Calculated properties

[DFT (r2SCAN)] vacant O site near the interface of the Hf0.5Zr0.5O2/SiO2 stack on the (001) face of Si, 4.7 Å into the amorphous Hf0.5Zr0.5O2 from interface 3, the second interface of SiO2 with Hf0.5Zr0.5O2, at a site bonded to 2 Hf + 1 Zr (remark: one site in one model; shallow levels aren't counted; includes a wider rearrangement of the stack; a lower structure may be missing): energetically favored charge state with EF at the VBM of silicon = 2 e, charge state of lowest formation energy at the Si conduction band minimum = 0.00 e
[HSE06-D3//r2SCAN+rVV10] ClF3(ads) on β-Si3N4(0001), surface termination 6.0 NH2/nm² + 6.0 NH/nm², coverage 0.67 per nm², reacted: split into F2Cl (unbound) and F (on N), 1 Cl-F bond opened (remark: not checked against measurements; other products may be lower): reactive adsorption energy relative to the gas-phase molecule (negative = exothermic) = -1.98 eV
[r2SCAN+rVV10] Ge(100)(2×1) with two H atoms per dimer (one on each Ge), etch step (*Ge)2(*GeH)GeH + HF(g) + HF(g) → (*Ge)2(*GeH)GeF + HF(g) + H2(g) (HF replacing H, with a second HF as the proton's relay), 1.28 nm² cell: Ge-F distance at the transition state (a bond that the reaction forms) = 2.75 Å, F-H distance at the transition state (a bond that the reaction forms) = 1.08 Å, H-H distance at the transition state (a bond that the reaction forms) = 0.80 Å, F-H distance at the transition state (a bond that the reaction breaks, shorter of two) = 1.20 Å, F-H distance at the transition state (a bond that the reaction breaks, longer of two) = 1.77 Å, scissile Ge–H bond length in the transition structure = 2.03 Å
[DFT-PBEsol] vacancy-compensated Sc-doped Pca2₁ HfO2, Sc on 6.25% of cation sites and vacancies on 1.56% of O sites, stress-free, one quasi-random Hf30Sc2O63 cell (remark: not checked against measurements): a = 5.221 Å, unit-cell parameter b = 5.017 Å, unit-cell parameter c = 5.053 Å